Computed values

1. 3C-SiC [F-43m], Mg on Si's site: DD-RSH-CAM nearest-neighbour distance d<sub>NN</sub> of Mg (neighbour: C), charge +1 2.13 Å, Mg dopant offset from the lattice site at q = +1 0.00 Å, nearest-neighbour distance d<sub>NN</sub> of Mg (neighbour: C), charge 0 2.04 Å, Mg dopant offset from the lattice site at q = 0 0.02 Å, nearest-neighbour distance d<sub>NN</sub> of Mg (neighbour: C), charge -1 2.06 Å, Mg dopant offset from the lattice site at q = -1 0.03 Å
2. GaBr<sub>3</sub>-adsorbed hydroxylated α-Al<sub>2</sub>O<sub>3</sub> (0001) surface, 15.3 bridging OH groups/nm², molecular adsorption, coverage 0.73 nm⁻²: RPBE-D3//r²SCAN+rVV10 (remark: not checked against measurements; counts from the monomer, though the vapour can be largely dimers) adsorption energy (negative if bound) -1.79 eV
3. a-HfO<sub>2</sub> with an OH site density of 6.7 sites/nm², reaction O-H* + HfCp2Me2 → O-Hf(C5H5)2Me* + CH4 (HfCp2Me2 = bis(cyclopentadienyl)dimethylhafnium) at a full inhibitor layer of aniline (bound by aniline + OH* → C6H6N* + H2O; 4.2 per nm²), less one molecule per cell,, supercell area 1.19 nm², p<sub>gas</sub> = 10 Pa: transition-state theory on rev-vdW-DF2//r²SCAN+rVV10 (remark: not checked against measurements; one patch of a glass that a learned potential made; with estimated vibrations) log10 of the surface reaction rate constant relative to the adsorbed state, k in s⁻¹, T = 250 °C -8.1
4. gas-phase ligand-exchange reaction TaI<sub>5</sub> + BH<sub>3</sub> → TaHI<sub>4</sub> + BH<sub>2</sub>I: r²SCAN-D4//ωB97X-D3(BJ) (remark: not checked against measurements) reaction enthalpy ΔH<sub>r</sub> (298 K) 17.4 kJ mol⁻¹
5. gas-phase dissociative ionization e⁻ + Ru(PhEt)(cod) → Ru(PhEt) + cod⁺ + 2 e⁻, PhEt: ethylbenzene, cod: 1,5-cyclooctadiene: B2GP-PLYP-D3(BJ)//ωB97X-D3(BJ) (remark: not checked against measurements; the double hybrid and the other functionals disagree) thermochemical threshold at 0 K 12.78 eV
6. gas-phase reaction AlHCl2 → AlHCl + Cl: a collision-limit estimate on r²SCAN-D4//PBE0-D3(BJ) (remark: not checked against measurements) upper-bound log10 k(p→∞) at 200 °C, with k in s⁻¹ -36.6, upper-bound log10 k(p→∞) at 300 °C, with k in s⁻¹ -27.3, upper-bound log10 k(p→∞) at 400 °C, with k in s⁻¹ -20.7
7. single Ne atom on a pristine freestanding h-BN monolayer: HSE06-D3(BJ) on r²SCAN+rVV10 geometries (remark: r2SCAN+rVV10 missed its lab check on the few such cases measured) E<sub>ad</sub> at the equilibrium physisorption distance (negative means bound) -0.029 eV
8. amorphous Si<sub>2</sub>N<sub>2</sub>O with one added Li atom, in the 0 charge state, mean over the most stable site of each cell: r²SCAN+rVV10 on r²SCAN geometries (remark: not checked against measurements; a learned potential made the glass; an electronic state is unsure; the guest binds to a flaw of the glass in some cells; charge or spin leaves the guest in some cells) solution energy relative to bulk Li -1.08 eV, solution energy relative to a free Li atom -2.70 eV
9. zinc-blende SiGe [F-43m], interstitial vanadium (V, which isn't a vacancy), an ordered alloy, net spin 4 μB at charge +1 and 3 μB at charge 0, in a metastable form at charge 0: DD-r²SCAN (remark: a lower electronic state was found) ε(1+/0) − E<sub>v</sub> 1.05 eV, E<sub>c</sub> − ε(1+/0) 0.04 eV
10. Cu at the symmetric (10-11)[1-210] tilt GB in Ru (hcp), on Ru sites, solute coverage 2.53 atoms/nm²: PBEsol + Landauer transport (remark: the same calculation in r2SCAN missed its lab check on pure metals' clean boundaries; may not be converged) change in specific resistance relative to the clean grain boundary 0.195 fΩ m², resistance–area product (RA) 0.478 fΩ m², electron reflection coefficient R (mean) 43.6 %, Landauer conductance per unit area 0.9110 ×10¹⁵ S/m²
11. MnBr(CO)⁻ + CO channel of dissociative attachment to MnBr(CO)<sub>2</sub> in the gas phase: CCSD(T)//ωB97X-D3(BJ) (remark: not checked against measurements) thermochemical threshold at 0 K -0.65 eV
12. a-InGaZnO (In:Ga:Zn = 3:2:1), O atom (neighbours Ga at 1.87 Å (which has 5 O), Ga at 2.00 Å (5 O), In at 2.25 Å (6 O); 2.87 Å from the defect) at an O vacancy holding one H (charge 0; as H on metal; the missing O was bonded to 1 In, 1 Ga and 1 Zn; nearest metals Ga at 1.9 Å, In at 2.0 Å, Zn at 2.3 Å, In at 2.8 Å and Ga at 3.0 Å): r²SCAN (remark: a learned potential made the glass; it may ionize in a larger cell; this form is never the stable one in HSE06) s-orbital spin population in the atom's PAW sphere 0.005 electrons, on-site p spin magnetisation within the PAW radius 0.033 electrons
13. coincidence interface of Cu(111) with Ru(0001), surface cell ratio 13:12, misorientation 16.1°, Ru strain ε1 = -2.7%, ε2 = -2.7%: r²SCAN+rVV10 (remark: the same calculation in r2SCAN missed its lab check; an idealized interface) work of adhesion 3.95 J m-2
14. diamond cubic Si [Fd-3m], interstitial O next to interstitial O, charge 0, Cs symmetry, local vibrational mode: the 3rd highest of 4: r²SCAN mode KE fraction on one Si (1.62 Å from defect O) 0.36, mode KE fraction on one Si (1.64 Å from defect O) 0.22, kinetic energy distribution (KED) fraction for one of the two O atoms in the defect 0.15, mode kinetic energy fraction on the second of the defect's two O atoms 0.14, mode KE fraction on one Si (1.65 Å from defect O) 0.12
15. α-cristobalite SiO2(101) with 4.9 NH2 per nm², band of the bend of NH bonded to Hf and Si (one mode per cell) at the reacting site after the step N-H* + HfCl4 → N-HfCl3* + HCl, 1.6 nm² cell: HSE06-D3(BJ) (remark: not checked against measurements; one of several forms of this termination; the product may have lower forms) infrared band strength per cell for out-of-plane polarisation 110 km/mol
16. surface reaction SiH<sub>2</sub>_ads → SiH_ads + H_ads on single-crystal Mo(110): optB88-vdW//rev-vdW-DF2 (remark: the same calculation in rev-vdW-DF2 missed its lab check) activation energy from the adsorbed reactant 0.15 eV